{"compound": "Ca₂Ru₂O₇", "space_group": "Ima2, orthorhombic", "method": "HSE", "calculated minimum direct band gap [eV]": 1.74}
{"compound": "PbCoPuO₆", "space_group": "P-31c, trigonal", "method": "r2SCAN+U", "calculated minimum direct band gap [eV]": 1.44, "calculated E_g^SOC [eV]": 1.18}
{"compound": "BaAgAuGeSe₄", "space_group": "C2, monoclinic", "method": "HSE", "calculated minimum direct band gap [eV]": 0.82, "calculated E_g^SOC [eV]": 0.80, "calculated minimum direct band gap with spin-orbit coupling [eV]": 0.80}
{"compound": "Pa2PoO7", "space_group": "R-3m", "method": "HSE", "calculated minimum direct band gap [eV]": 4.63, "calculated E_g^SOC [eV]": 3.08, "calculated minimum direct band gap with spin-orbit coupling [eV]": 3.52}
{"compound": "(H₃O)SO₃Cl", "space_group": "Pnma, orthorhombic", "method": "HSE", "calculated minimum direct band gap [eV]": 6.40, "calculated E_g^SOC [eV]": 6.39}
{"compound": "ErNiNpO₆", "space_group": "P-31c, trigonal", "method": "r2SCAN+U", "remark": "4f levels left out", "calculated minimum direct band gap [eV]": 0.92, "calculated E_g^SOC [eV]": 0.67}
{"compound": "Dy₃CuGeS₇", "space_group": "P6₃, hexagonal", "method": "HSE", "remark": "4f levels left out", "calculated minimum direct band gap [eV]": 2.85}
{"compound": "Rb₂NbI₂Cl₄", "space_group": "Fmmm, orthorhombic", "method": "HSE", "calculated minimum direct band gap [eV]": 1.46}
{"compound": "C₁₅H₁₇N₃O₄S", "space_group": "P2₁, monoclinic", "method": "HSE", "calculated minimum direct band gap [eV]": 3.91, "calculated E_g^SOC [eV]": 3.91}
{"compound": "KUSbO₆", "space_group": "Ima2, orthorhombic", "method": "HSE", "calculated minimum direct band gap [eV]": 3.40, "calculated E_g^SOC [eV]": 3.22, "calculated minimum direct band gap with spin-orbit coupling [eV]": 3.22}
{"compound": "NiCoRhO4", "space_group": "P4122", "method": "HSE", "calculated minimum direct band gap [eV]": 0.68}
{"compound": "C₁₈H₁₀Br₂N₂O₂S", "space_group": "C2/c, monoclinic", "method": "HSE", "calculated minimum direct band gap [eV]": 3.17, "calculated E_g^SOC [eV]": 3.16}
{"compound": "C10H9BrRu", "space_group": "P21/m", "method": "r2SCAN+rVV10", "calculated minimum direct band gap [eV]": 3.90}
{"compound": "YIn₃Se₆", "space_group": "P2₁/m, monoclinic", "method": "HSE", "calculated minimum direct band gap [eV]": 1.28, "calculated E_g^SOC [eV]": 0.99}
{"compound": "potassium dodecafluoro-closo-dodecaborate (K₂B₁₂F₁₂)", "space_group": "C2/c, monoclinic", "method": "HSE", "calculated minimum direct band gap [eV]": 3.98, "calculated E_g^SOC [eV]": 3.96}
{"compound": "TlSrMnBr₅", "space_group": "C2/c, monoclinic", "method": "HSE", "calculated minimum direct band gap [eV]": 4.98, "calculated E_g^SOC [eV]": 4.57}
{"compound": "KTl₂Ni₂F₇", "space_group": "I4/mmm, tetragonal", "method": "HSE", "calculated minimum direct band gap [eV]": 4.89, "calculated E_g^SOC [eV]": 4.70}
{"compound": "C12A7 (Ca₁₂Al₁₄O₃₃)", "space_group": "I-4, tetragonal", "method": "HSE", "calculated minimum direct band gap [eV]": 3.17, "calculated E_g^SOC [eV]": 3.16, "observed": "Ca12Al14O33 (I-43d): optical gap 5.0 eV (approximate value, undoped insulating), band gap 7.0 eV (stoichiometric insulating C12A7, approximate)"}
{"compound": "Cs2RbPa3S8", "space_group": "P1", "method": "HSE", "calculated minimum direct band gap [eV]": 0.79}
{"compound": "RbTl₂MoF₆", "space_group": "P2₁/c, monoclinic", "method": "HSE", "calculated minimum direct band gap [eV]": 3.09}
{"compound": "C9H14ClNO4", "space_group": "P-1", "method": "HSE", "calculated minimum direct band gap [eV]": 5.54, "calculated E_g^SOC [eV]": 5.44}
{"compound": "Zn₂Fe₃RhO₈", "space_group": "R-3m, rhombohedral", "method": "HSE", "calculated minimum direct band gap [eV]": 2.51}
{"compound": "In₂CrF₅", "space_group": "P-1, triclinic", "method": "HSE", "calculated minimum direct band gap [eV]": 1.62}
{"compound": "CsCuPo", "space_group": "C2/m", "method": "HSE", "calculated minimum direct band gap [eV]": 0.92, "calculated E_g^SOC [eV]": 0.60, "calculated minimum direct band gap with spin-orbit coupling [eV]": 0.60}
{"compound": "L-antimony(III) oxyfluoride", "method": "HSE", "calculated minimum direct band gap [eV]": 4.54, "calculated E_g^SOC [eV]": 4.16, "calculated minimum direct band gap with spin-orbit coupling [eV]": 4.52}
{"compound": "Na₂MgHf₂S₆", "space_group": "C2/m, monoclinic", "method": "HSE", "calculated minimum direct band gap [eV]": 3.06, "calculated E_g^SOC [eV]": 2.59, "calculated minimum direct band gap with spin-orbit coupling [eV]": 3.05}
{"compound": "V(BF4)2", "space_group": "C2/m", "method": "HSE", "calculated minimum direct band gap [eV]": 5.14}
{"compound": "AgHg₂GaF₈", "space_group": "C2/m, monoclinic", "method": "r²SCAN", "calculated minimum direct band gap [eV]": 0.64, "calculated E_g^SOC [eV]": 0.37}
{"compound": "TlZnSbCl6", "space_group": "P312", "method": "r2SCAN+rVV10", "calculated minimum direct band gap [eV]": 3.33, "calculated E_g^SOC [eV]": 3.04}
{"compound": "Zr2ON2", "space_group": "P1", "method": "HSE", "calculated minimum direct band gap [eV]": 2.87, "calculated E_g^SOC [eV]": 2.76}
{"compound": "Ba₂UO₃N", "space_group": "Immm, orthorhombic", "method": "HSE", "calculated minimum direct band gap [eV]": 3.18}
{"compound": "Fr2SrNb2O7", "space_group": "C2/m", "method": "HSE", "calculated minimum direct band gap [eV]": 3.81, "calculated E_g^SOC [eV]": 3.14, "calculated minimum direct band gap with spin-orbit coupling [eV]": 3.73}